Computed values

Q: What does r2SCAN-D4//ωB97X-D3(BJ) give for the reaction of NbCl5 with N2H4 to form Nb(NH2NH)Cl4 and HCl in the gas phase (remark: the same calculation in ωB97M-V missed its lab check on transition metals' reaction enthalpies)?
A: The ΔH_rxn at 298 K is -31.7 kJ mol⁻¹.

Task: estimate the HSE06 on r2SCAN geometries result for the inversion domain boundary of the type IDB* on (10-10) in AlN [P63mc] (under 3% tensile strain along the plane's normal, counting the work against that constant stress) (remark: not checked against measurements).
Answer: planar fault energy 203 mJ/m²

Q: What does ωB97M-V//ωB97X-D3(BJ) give for AlOF2⁻(g) → AlF2(g) + O⁻(g) (remark: not checked against measurements)?
A: The 0 K dissociation energy is 6.52 eV.

Task: estimate the r2SCAN+rVV10 result for atomic F adsorbed on α-cristobalite SiO2(101) with 2.4 OSiMe3 and 2.4 OH per nm² (coverage 0.61 per nm², reacted: on 1 Si, CH3 came loose from the slab, and in the surface 1 Si-C bond opened) (remark: not checked against measurements; one of several forms of this termination; other products may be lower).
Answer: reactive adsorption energy from the gas (negative if exothermic) -3.54 eV

Task: estimate the B2GP-PLYP-D3(BJ)//ωB97X-D3(BJ) result for the gas-phase dissociative electron attachment e⁻ + ZnH(iPr) → Zn(iPr)⁻ + H (remark: not checked against measurements).
Answer: 0 K thermochemical threshold energy 2.39 eV

Task: estimate the HSE06 on r2SCAN+rVV10 geometries result for (Y, Al) co-substituted perovskite CaTiO3 (1 Y on Ca sites and 1 Al on Ti sites per 8 formula units) (one quasi-random structure, cell and atomic positions fully optimized) (remark: not checked against measurements).
Answer: formation energy relative to 0.875 perovskite CaTiO3 + 0.125 perovskite YAlO3 23.5 meV per formula unit

Task: estimate the DD-PBE0 on HSE06 geometries result for the Pt–B complex (Pt_Si–B_Si) in Si-I (charge 0, spin 1/2, about C3v symmetry, nucleus: Si with 3 Si at 2.37 to 2.39 Å and 1 Pt at 2.38 Å, 3.9 Å from the atom with the most spin, mean of 3 alike) (remark: the isotropic part lacks core polarization).
Answer: ²⁹Si isotropic hyperfine coupling constant -14.1 MHz and b(²⁹Si) (A∥ = a + 2b) -2.73 MHz

Q: What does HSE06-D3//r2SCAN+rVV10 give for Ti(OiPr)4 adsorbed on hydroxylated α-Al2O3(0001), with 15.3 bridging OH per nm² (coverage 0.73 per nm², intact) (remark: not checked against measurements)?
A: The adsorption energy, negative when adsorption is favourable is -1.81 eV.

Task: estimate the RPBE on r2SCAN+rVV10 geometries result for one Cs atom on free-standing monolayer 1H-MoS2 with one Mo vacancy (remark: the same calculation in r2SCAN+rVV10 missed its lab check).
Answer: Eb at the lowest-energy site, relative to the free atom (positive = bound) 2.96 eV, saddle-point energy for passing through, measured from the free-atom limit 3.10 eV, most favourable site energy, adatom on the perfect sheet taken as zero -1.57 eV and relative energy of the pass-through transition state (zero: adatom on pristine sheet) 4.49 eV

Q: What does vdW-DF2 give for BiPh3 adsorbed on bare Cu(111) (non-dissociative adsorption, θ = 0.67 nm⁻²) (remark: at best metastable, as a reacted form is lower in r2SCAN+rVV10)?
A: The shortest Bi(adsorbate)-Cu(surface) bond length is 2.89 Å.

Q: What does r2SCAN + spin-orbit coupling + Boltzmann transport with a constant mean free path give for alpha-Ta5Si3 (at the r2SCAN equilibrium geometry) (remark: not checked against measurements)?
A: The Δρ⊥/ρ0 (orbital, averaged over three axes, Bλ = 100 T·nm) is 2.8 %, the Δρ⊥/ρ0 (orbital, averaged over three axes, Bλ = 1000 T·nm) is 65 %, the orbital Δρ∥/ρ0 averaged over three axes at Bℓ = 100 T·nm is 1.4 % and the orbital Δρ∥/ρ0 averaged over three axes at Bℓ = 1000 T·nm is 24 %.

Task: estimate the r2SCAN+rVV10 result for one N2 molecule in glassy ZrO2 (static geometry at the minimum-energy site of one simulation cell, centre 2.01 Å from the closest atom of the guest-free glass, closest contact N···Zr = 2.41 Å) (remark: a learned potential made the glass; for the intact gas, which may also react with the glass).
Answer: harmonic wavenumber ν̃ of the highest-frequency guest mode in a rigid glass matrix 2440 cm^-1, 2nd highest guest harmonic frequency in the frozen-host approximation 370 cm^-1, 3rd highest harmonic frequency of the guest (host atoms fixed) 340 cm^-1, 4th highest harmonic eigenfrequency of the guest with the glass immobilised 300 cm^-1, 5th highest harmonic eigenfrequency of the guest with the glass immobilised 220 cm^-1 and 6th highest harmonic eigenfrequency of the guest with the glass immobilised 210 cm^-1

Task: estimate the r²SCAN result for the Lomer dislocation in SiC [F-43m] (Burgers vector 1/2⟨110⟩, line along ⟨110⟩, glide plane (001), core structure: 5/7 ring, dipole array with cores 15 Å apart) (remark: not checked against measurements; the crystal between the cell's cores is strongly sheared).
Answer: smallest Si-C bond distance at the Si core 1.80 Å, largest Si–C bond distance at the Si core 2.18 Å and homonuclear Si-Si bond length, Si core 2.30 Å

Task: estimate the r²SCAN result for an O atom (bonded to 1 In and 2 Ga; 3.08 Å from the defect) at an O vacancy holding two H (charge +2; as one H on metal and a hydroxyl; the missing O was bonded to 1 Ga and 2 Zn; nearest metals Ga at 2.1 Å, Zn at 2.2 Å, Zn at 2.5 Å, Zn at 3.3 Å and Ga at 3.9 Å) in low-density non-crystalline InGaZnO4 (mass density 5.53 g/cm³) (remark: such values missed their lab check; a learned potential made the glass).
Answer: oxygen-17 quadrupolar coupling C_Q 5.53 MHz and EFG asymmetry parameter η 0.54

Task: estimate the r²SCAN result for an O atom (neighbours Zn at 1.97 Å (which has 3 O), Zn at 1.99 Å (4 O), In at 2.18 Å (6 O), In at 2.26 Å (6 O); 3.05 Å from the defect) at an O vacancy (charge +1; the missing O was bonded to 3 In and 1 Zn; nearest metals Zn at 1.7 Å, In at 2.1 Å, In at 2.4 Å, In at 2.7 Å and In at 3.4 Å) in amorphous indium gallium zinc oxide with an atomic ratio of In:Ga:Zn = 3:1:2 (remark: not checked against measurements; a learned potential made the glass; it may ionize in a larger cell; this form is never the stable one in HSE06).
Answer: isotropic ¹⁷O hyperfine constant a_iso -55.6 MHz, principal ¹⁷O hyperfine coupling constant of smallest magnitude -46.5 MHz, intermediate-magnitude principal value of the ¹⁷O hyperfine tensor -46.8 MHz and principal value of A(¹⁷O) with the largest magnitude -73.3 MHz

Q: What does r2SCAN+rVV10 give for perovskite SrTiO3 with 2 Y substituting for Ti and 1 O vacancy per 4 formula units (cell relaxed to zero stress, most favorable configuration found, in space group Pm, pseudocubic coordinate system with a ≤ b ≤ c) (remark: not checked against measurements)?
A: The length of lattice vector a is 4.052 Å, the unit cell parameter b is 4.064 Å, the unit-cell dimension c is 4.217 Å, the formula unit volume Vfu is 69.44 Å3, the average M–X–M angle between connected octahedra is 154.0 ° and the largest cell-angle deviation Δθ_max from 90° is 0.2 °.